hexagonal Ti2Ga (space group P63/mmc), uniaxial strain ε = -1% along [11-20] by LDA => average DOS within approximately ±0.2 eV of the Fermi level 1.199 states/eV per atom
Rb2Sn2O5 (space group P4/mmm) by PBE (remark: doubtful: it includes the strain energy of another functional's geometry) => ΔH_f -1.4 eV atom⁻¹
Re2SeTe3 (space group P3m1) by rev-vdW-DF2 (remark: doubtful) => largest local magnetic moment (spin contribution) 0.520 Bohr magnetons
cubic NaPb (space group Pm-3m) by PBEsol => stiffness matrix element C44 22.48 GPa, Voigt-Reuss-Hill Poisson ratio ν_VRH 0.344